vacancy-ordered double perovskite K₂OsBr₆, +1% [001] uniaxial strain
functional: RPBE
net magnetic moment μ: 0.22 μB per atom